Computed values

[DFT (r2SCAN)] N3NbTiV (Cm, No. 8): electron-phonon coupling parameter = 0.406, mean free path of electrons at 300 K = 3.252 nm
[PET-MAD-S 1.6 (machine-learned potential)] Sc4SbTe4 (C2/m): heat of formation = -1.4 eV per atom
[DFT-PBEsol] NbNiTa (Ima2, No. 46): lowest zone-centre optic mode frequency (negative when imaginary) = 81.22 1/cm, electron-phonon coupling parameter = 0.740, mean free path of electrons at 300 K = 1.805 nm
[DFT (r2SCAN)] CdO6PtSn2 (Cmmm, No. 65): unit-cell parameter a = 7.491 Å, b lattice parameter = 10.35 Å, c-axis lattice parameter = 3.247 Å, mass density = 8.453 g/cm^3, mean nearest-neighbour (NN) spacing = 2.066 Å, minimum first-shell distance around Sn = 2.074 Å
[DFT (LDA)] Mo2NbTi (Imm2, No. 44), using the NbWMo2 cell parameters: theoretical VBM–CBM gap = 0.0 eV
[PBEsol+D3] MgSeTeZn (R3m, No. 160), under biaxial strain of +1.6% in the (0001) plane: theoretical min. direct gap = 1.464 eV
[hybrid DFT (HSE06)] Mg3MoP4 (Pmn21, No. 31), uniaxially strained by -0.5% along [100]: theoretical min. direct gap = 1.435 eV, strain energy Es = 0.078 meV atom⁻¹, longitudinal stress in uniaxial tension (+) or compression (−) = -0.223 GPa
[DFT (r2SCAN)] L21 AlCu2Ti, ε_biax = +1.6% in the (001) plane, all other strains zero: mean nearest-neighbour (NN) spacing = 2.617 Å, minimum first-shell distance around Ti = 2.617 Å, distance from titanium to the furthest atom in its first coordination sphere = 2.617 Å
[SevenNet-0 (machine-learned potential)] CaLa2Ga3 (P4/mmm): volume = 26 Å3/atom
[BLYP] K2MgGeO4 (I-4) (remark: doubtful: it includes the strain energy of another functional's geometry): heat of formation = -2.1 eV per atom
[r2SCAN+D3(BJ)-ATM] O3PtSr (Cmcm, No. 63): volume = 12 Å3/atom
[DFT-PBEsol] thortveitite-type indium germanate (C2/m, No. 12), applied [100]–[010] shear of +3.6% (remark: without LO-TO splitting): top zone-centre optical mode = 979 1/cm
[DFT-PBEsol] AlCdNO (Pmc21, No. 26): lowest zone-centre optic mode frequency (negative when imaginary) = 67.46 1/cm, mean clamped-ion dielectric constant = 5.276, isotropically averaged refractive index n(λ → ∞) = 2.297
[rev-vdW-DF2] InN6Sc4Y (C2/m, No. 12): theoretical min. direct gap = 1.454 eV
[PET-OMat-S (machine-learned potential)] AgHfSc4 (P4/mmm, No. 123): heat of formation = 0.0 eV per atom
[hybrid DFT (HSE06)] CaFe2Si2 (Fmmm, No. 69): density of states within about 0.4 eV of the Fermi energy = 0.401 states/eV per atom, spin polarization P close to the Fermi level = -18.29 %, maximum atom-resolved spin moment = 3.041 μB